At the HSE06 level, cubic AlTe (Fm-3m) shows a near-Fermi-level density of states (DOS, window half-width ≈ 0.2 eV) of 0.392 states/eV per atom and a ⟨vF⟩ of 11.08 10⁵ m/s.